Crystal; Symmetry; Functional; Result
MnNi9Cu2; P4/mmm, #123; r2SCAN + SOC; "MAE/V -0.032 MJ/m³; magnetic anisotropy energy (MAE) -0.0026 meV per magnetic atom"
YCoP; P-6m2, #187; r2SCAN + SOC; "MAE/V 0.071 MJ/m³; magnetic anisotropy energy (MAE) 0.023 meV per magnetic atom"
La2Ru3Al; P6_3/mmc, #194; r2SCAN + SOC; "MAE/V 1.45 MJ/m³; magnetic anisotropy energy (MAE) 0.35 meV per magnetic atom"
Ni2RhGa; P4/mmm, #123; r2SCAN + SOC; "MAE/V -0.13 MJ/m³; magnetic anisotropy energy (MAE) -0.020 meV per magnetic atom"
Mg2CrPd9; P4/mmm, #123; r2SCAN + SOC; "MAE/V -0.13 MJ/m³; magnetic anisotropy energy (MAE) -0.15 meV per magnetic atom"
LaFeSn; P4/nmm; r2SCAN + SOC; "MAE/V 0.20 MJ/m³; magnetic anisotropy energy (MAE) 0.094 meV per magnetic atom"
CrFe2Ni6; Fmmm; r2SCAN + SOC; "MAE/V 0.19 MJ/m³; magnetic anisotropy energy (MAE) 0.017 meV per magnetic atom; anisotropy field 0.69 T; κ (magnetic hardness) 0.71; theoretical limit of the magnetic energy product (BH)_max 94 kJ/m³"
Cs2InVBr6; Fm-3m, #225; r2SCAN + SOC; "MAE/V 0.092 MJ/m³; magnetic anisotropy energy (MAE) 0.20 meV per magnetic atom"
Na2FeReO6; R-3, #148; r2SCAN + SOC; "MAE/V 0.070 MJ/m³; magnetic anisotropy energy (MAE) 0.048 meV per magnetic atom"
MnSbSe4; P2/m, #10; r2SCAN + SOC; "MAE/V 0.51 MJ/m³; magnetic anisotropy energy (MAE) 0.46 meV per magnetic atom; anisotropy field 5.8 T; κ (magnetic hardness) 3.64; theoretical limit of the magnetic energy product (BH)_max 10 kJ/m³"
Mn2Ni3Pt2; C2/m; r2SCAN + SOC; "MAE/V 3.05 MJ/m³; magnetic anisotropy energy (MAE) 0.34 meV per magnetic atom"
ZrTaCo2; P21/m; r2SCAN + SOC; "MAE/V 0.065 MJ/m³; magnetic anisotropy energy (MAE) 0.012 meV per magnetic atom"
Fe2TaS3; P2_1/m, #11; r2SCAN + SOC; "MAE/V 0.46 MJ/m³; magnetic anisotropy energy (MAE) 0.16 meV per magnetic atom; anisotropy field 2.2 T; κ (magnetic hardness) 1.43; theoretical limit of the magnetic energy product (BH)_max 56 kJ/m³"
V4ZnC2Sb; P-6m2, #187; r2SCAN + SOC; "MAE/V 0.0011 MJ/m³; magnetic anisotropy energy (MAE) 0.0002 meV per magnetic atom"
Mn7ZnN2; P4/mmm, #123; r2SCAN + SOC; "MAE/V 0.15 MJ/m³; magnetic anisotropy energy (MAE) 0.017 meV per magnetic atom; anisotropy field 0.35 T; κ (magnetic hardness) 0.39; theoretical limit of the magnetic energy product (BH)_max 211 kJ/m³"
Pt2MnIn; I4/mmm, #139; r2SCAN + SOC; MAE/V -3.25 MJ/m³
Cr6GaSi; Pm-3, #200; r2SCAN + SOC; "MAE/V -0.029 MJ/m³; magnetic anisotropy energy (MAE) -0.0030 meV per magnetic atom"
V3Cr2Au; P4/mmm, #123; r2SCAN + SOC; "MAE/V -0.39 MJ/m³; magnetic anisotropy energy (MAE) -0.041 meV per magnetic atom"
Ti5FeSb3; P6_3/mcm, #193; r2SCAN + SOC; "MAE/V 0.18 MJ/m³; magnetic anisotropy energy (MAE) 0.18 meV per magnetic atom"
Y2MgMnC; P4/mmm, #123; r2SCAN + SOC; "MAE/V -0.19 MJ/m³; magnetic anisotropy energy (MAE) -0.12 meV per magnetic atom"
CrPd6Bi; P4/mmm, #123; r2SCAN + SOC; "MAE/V 0.50 MJ/m³; magnetic anisotropy energy (MAE) 0.40 meV per magnetic atom"
V2PTe2; R-3m; r2SCAN + SOC; "MAE/V 0.58 MJ/m³; magnetic anisotropy energy (MAE) 0.19 meV per magnetic atom"
Sc2TiCo5Si2; P4/mbm, #127; r2SCAN + SOC; "MAE/V -0.23 MJ/m³; magnetic anisotropy energy (MAE) -0.038 meV per magnetic atom"
Zr3MnRh2; Cmmm, #65; r2SCAN + SOC; "MAE/V 0.053 MJ/m³; magnetic anisotropy energy (MAE) 0.035 meV per magnetic atom; anisotropy field 0.53 T; κ (magnetic hardness) 1.03; theoretical limit of the magnetic energy product (BH)_max 12 kJ/m³"